Simulation summary

- alpha-cristobalite SiO₂ (101) surface carrying 4.9 × 10¹⁴ single silanols/cm², band of the Hf-O stretch of OH bonded to Hf (mixed with the Ti-O stretch of O bonded to C, Hf and Ti; Hf-O stretch of O bonded to Hf and Ti; 2 modes per cell) at the reacting site after the step Hf-O-H* + Ti(OMe)4 → Hf-O-Ti(OMe)3* + MeOH (earlier: HfCl4 binds at O-H and loses Cl as HCl, then H2O replaces the grafted group's Cl with OH, releasing HCl (three times)), in-plane cell area of 1.6 nm²: rev-vdW-DF2 (remark: the product may have lower forms) mean length of the stretching bonds 2.059 Å
- β-Si₃N₄(0001) with surface densities of 6.0 nm⁻² for NH₂ and 6.0 nm⁻² for NH, band of the Si-N stretch of NH2 bonded to Si (one mode per cell) at the reacting site before the step N-Hf(NH2)(NMe2)2* + NH3 → N-Hf(NH2)2(NMe2)* + HNMe2 (earlier: Hf(NMe2)4 binds at N-H and loses NMe2 as HNMe2, then NH3 replaces the grafted group's NMe2 with NH2, releasing HNMe2), in-plane cell area of 1.5 nm²: rev-vdW-DF2 mean length of the stretching bonds 1.723 Å
- dimerized Si(100) slab (2×1 reconstruction, one terminal H per dimer atom), band of the C-C stretch of CH2 bonded to C and Si (mixed with the C-C stretch of CH3 bonded to C; rock of CH3 bonded to C; the lower in wavenumber of 2 such; one mode per cell) at the reacting site after the step Si-H* + Si(nPr)Cl3 → Si-Si(nPr)Cl2* + HCl, in-plane cell area of 1.2 nm²: GGA-PBEsol (remark: the product may have lower forms) mean length of the stretching bonds 1.527 Å